Computed values

With DFT-PBE, we obtain for CuCrP2S6 (space group Cc, no. 9) a largest atom-resolved magnetic moment of 2.64 μ_B, a J_s of 0.00 T and a FM stabilisation energy against the most favourable competing order of 0.0 meV per magnetic atom.
Calculations on Eu2TiWO6 (space group Fm-3m) with DFT-r2SCAN (remark: the magnetic order is undecided) yield a largest atom-resolved magnetic moment of 6.78 μ_B, a J_s of 1.31 T, a magnitude of the spin polarization at the Fermi level of 16 % and a FM stabilisation energy against the most favourable competing order of -4 meV per magnetic atom.
Calculations on the strontium titanium fluoride Sr3Ti4F18 (space group P-1, no. 2) with DFT-r2SCAN (remark: the magnetic order is undecided) yield a largest atom-resolved magnetic moment of 0.71 μ_B and a J_s of 0.13 T.
With DFT-r2SCAN, we obtain for LuMn5Sb6 (space group R-3) a largest atom-resolved magnetic moment of 4.13 μ_B, a J_s of 0.81 T, a magnitude of the spin polarization at the Fermi level of 34 % and a FM stabilisation energy against the most favourable competing order of 81 meV per magnetic atom.
With r2SCAN+U, we obtain for CoCrO3 (space group R-3) a largest atom-resolved magnetic moment of 2.36 μ_B, a J_s of 0.00 T and a FM stabilisation energy against the most favourable competing order of -49.4 meV per magnetic atom.
Calculations on the potassium thallium chromium fluoride KTl3CrF5 (space group R32, no. 155) with r2SCAN+U yield a largest atom-resolved magnetic moment of 3.12 μ_B, a J_s of 0.00 T and a FM stabilisation energy against the most favourable competing order of -158 meV per magnetic atom.
Calculations on the cesium copper magnesium fluoride CsCuMgF6 (space group Imma, no. 74) with DFT-PBE yield a largest atom-resolved magnetic moment of 1.03 μ_B, a J_s of 0.00 T and a FM stabilisation energy against the most favourable competing order of -95 meV per magnetic atom.
With r2SCAN+U, we obtain for Cs2Co2O5 (space group R3m) a largest atom-resolved magnetic moment of 2.78 μ_B, a J_s of 0.00 T and a FM stabilisation energy against the most favourable competing order of -500 meV per magnetic atom.
With r2SCAN+U, we obtain for the cesium lithium chromium fluoride Cs2LiCrF6 (space group Fm-3m, no. 225) (remark: the magnetic order is undecided) a largest atom-resolved magnetic moment of 2.43 μ_B, a J_s of 0.22 T and a FM stabilisation energy against the most favourable competing order of -0.1 meV per magnetic atom.
Calculations on Ba2CoTeO6 (space group I4/mmm, no. 139) with DFT-r2SCAN yield a largest atom-resolved magnetic moment of 2.51 μ_B, a J_s of 0.00 T and a FM stabilisation energy against the most favourable competing order of -44.1 meV per magnetic atom.
With r2SCAN+U+rVV10, we obtain for the silver iron chloride AgFeCl6 (space group R3, no. 146) a largest atom-resolved magnetic moment of 4.05 μ_B, a J_s of 0.00 T and a FM stabilisation energy against the most favourable competing order of -4 meV per magnetic atom.
Calculations on the manganese bismuth antimonide Mn3BiSb2 (space group R-3m, no. 166) with DFT-r2SCAN yield a largest atom-resolved magnetic moment of 4.13 μ_B, a J_s of 1.01 T, a magnitude of the spin polarization at the Fermi level of 29 % and a FM stabilisation energy against the most favourable competing order of 78 meV per magnetic atom.
With DFT-r2SCAN, we obtain for the lithium manganese iron oxide Li3Mn2Fe3O8 (space group Pc, no. 7) a largest atom-resolved magnetic moment of 3.83 μ_B, a J_s of 0.32 T and a FM stabilisation energy against the most favourable competing order of -347 meV per magnetic atom.
Calculations on the manganese copper phosphide MnCuP (space group P4222, no. 93) with DFT-HSE06 yield a largest atom-resolved magnetic moment of 4.09 μ_B and a J_s of 0.00 T.
Calculations on the Lu-Mo-Ni compound Lu2Mo2Ni15 (space group R-3m, no. 166) with DFT-r2SCAN yield a largest atom-resolved magnetic moment of 0.46 μ_B, a J_s of 0.26 T, a magnitude of the spin polarization at the Fermi level of 56 % and a FM stabilisation energy against the most favourable competing order of 16 meV per magnetic atom.
With DFT-r2SCAN, we obtain for Ba4Mo13O14N7 (space group P4/mmm) a largest atom-resolved magnetic moment of 0.94 μ_B, a J_s of 0.01 T and a magnitude of the spin polarization at the Fermi level of 1 %.
Calculations on the lithium nickel vanadium oxide LiNiVO4 (space group Imma, no. 74) with PBE+U yield a largest atom-resolved magnetic moment of 1.71 μ_B, a J_s of 0.00 T and a FM stabilisation energy against the most favourable competing order of -2 meV per magnetic atom.
Calculations on Fe2OCl4 (space group P-1, no. 2) with DFT-r2SCAN yield a largest atom-resolved magnetic moment of 3.43 μ_B, a J_s of 0.00 T and a FM stabilisation energy against the most favourable competing order of -259 meV per magnetic atom.
With r2SCAN+U, we obtain for the lithium copper manganese oxide Li2CuMn3O8 (space group C2/m, no. 12) a largest atom-resolved magnetic moment of 2.68 μ_B, a J_s of 0.67 T and a FM stabilisation energy against the most favourable competing order of -15 meV per magnetic atom.
With DFT-r2SCAN, we obtain for Mn2FeO4 (space group Fd-3m) a largest atom-resolved magnetic moment of 3.65 μ_B, a J_s of 0.62 T, a magnitude of the spin polarization at the Fermi level of 100 % and a FM stabilisation energy against the most favourable competing order of -302 meV per magnetic atom. As measured, Mn2FeO4 (spinel) has a saturation moment per atom of 0.221 μB.
With DFT-r2SCAN, we obtain for the gadolinium beryllium oxide Gd2BeO4 (space group P21/c, no. 14) a largest atom-resolved magnetic moment of 6.86 μ_B, a J_s of 0.00 T and a FM stabilisation energy against the most favourable competing order of -2 meV per magnetic atom.
With r2SCAN+U, we obtain for Y3Mn2As2F7 (space group Immm) a largest atom-resolved magnetic moment of 4.25 μ_B, a J_s of 0.00 T and a FM stabilisation energy against the most favourable competing order of -292.1 meV per magnetic atom.
With DFT-r2SCAN, we obtain for the lithium ruthenium fluoride LiRuF6 (space group R-3, no. 148) a largest atom-resolved magnetic moment of 1.62 μ_B, a J_s of 0.00 T and a FM stabilisation energy against the most favourable competing order of -3 meV per magnetic atom.
With DFT-r2SCAN, we obtain for the uranium platinum germanide UPtGe (space group P63/mmc, no. 194) a largest atom-resolved magnetic moment of 2.36 μ_B, a J_s of 0.00 T, a magnitude of the spin polarization at the Fermi level of 0.0 % and a FM stabilisation energy against the most favourable competing order of -29 meV per magnetic atom.
Calculations on the rubidium iron fluoride RbFeF3 (space group P4/mmm, no. 123) with r2SCAN+U yield a largest atom-resolved magnetic moment of 3.46 μ_B, a J_s of 0.00 T and a FM stabilisation energy against the most favourable competing order of -39 meV per magnetic atom. In the lab, RbFeF3 (Pm-3m) shows an ordered moment of 4.6 μB (for Fe). In the lab, RbFeF3 (phase not stated) shows a saturation moment per atom of 0.103 μB (1.46 K, weak spontaneous moment).
Calculations on RaLaCo2O5 (space group C2/m) with r2SCAN+U (remark: the magnetic order is undecided) yield a largest atom-resolved magnetic moment of 2.78 μ_B, a J_s of 0.09 T and a FM stabilisation energy against the most favourable competing order of -171 meV per magnetic atom.
With DFT-r2SCAN, we obtain for Lu6Co6Ni16Al (space group R-3m) a largest atom-resolved magnetic moment of 1.65 μ_B, a J_s of 0.39 T, a magnitude of the spin polarization at the Fermi level of 58 % and a FM stabilisation energy against the most favourable competing order of 64 meV per magnetic atom.
Calculations on the manganese vanadium nitride Mn5VN4 (space group Cmmm, no. 65) with DFT-r2SCAN yield a largest atom-resolved magnetic moment of 3.34 μ_B, a J_s of 0.19 T and a magnitude of the spin polarization at the Fermi level of 30 %.
With r2SCAN+U, we obtain for the nickel iron oxide NiFe2O4 (space group Ima2, no. 46) a largest atom-resolved magnetic moment of 4.00 μ_B, a J_s of 1.24 T and a FM stabilisation energy against the most favourable competing order of -58 meV per magnetic atom. Measurements on NiFe2O4 (inverse spinel, Fd-3m) find an ordered moment of 4.86 μB (for Fe, tetrahedral A site, neutron diffraction). Measurements on NiFe2O4 (spinel, Fd-3m) find a saturation magnetisation of 0.34 T (293 K).
With r2SCAN+U+rVV10, we obtain for the cesium sodium manganese iodide CsNaMnI4 (space group I222, no. 23) (remark: the magnetic order is undecided) a largest atom-resolved magnetic moment of 4.53 μ_B, a J_s of 0.19 T and a FM stabilisation energy against the most favourable competing order of 0.0 meV per magnetic atom.
Calculations on the lanthanum iron rhodium oxide La2FeRhO6 (space group R-3, no. 148) with r2SCAN+U yield a largest atom-resolved magnetic moment of 3.92 μ_B, a J_s of 0.00 T and a FM stabilisation energy against the most favourable competing order of -16 meV per magnetic atom.
With DFT-r2SCAN, we obtain for the La-Mn-Ni compound LaMn3Ni2 (space group P6/mmm, no. 191) (remark: the magnetic order is undecided) a largest atom-resolved magnetic moment of 3.84 μ_B, a J_s of 0.00 T, a magnitude of the spin polarization at the Fermi level of 0.0 % and a FM stabilisation energy against the most favourable competing order of -41 meV per magnetic atom.